## Ca<sub>2</sub>Ni<sub>3</sub>Ga<sub>4</sub> (#69)
DFT-r2SCAN results
width of hyperbolic range: 0.00 eV
mean interband ε2 from 800 to 2500 nm: 50